Simulation summary

SrSe (strontium monoselenide) (P6$_3$/mmc) / r²SCAN+rVV10 shifted to the HSE06 gap / refractive index at 589 nm (across c): 2.25 / refractive index at 589 nm (along c): 2.29; vs expt.: SrSe (Fm-3m): refractive index = 2.22 (at 589 nm)